Simulation summary

We ran r2SCAN on an extra K atom in amorphous Ti37Al27C36 (relaxed from the largest voids, mean over sites) (remark: a learned potential made the glass) and found that its magnetic moment of K (at rest) is 0.0 μB and its distance from K to its nearest atom (at rest) is 2.73 Å.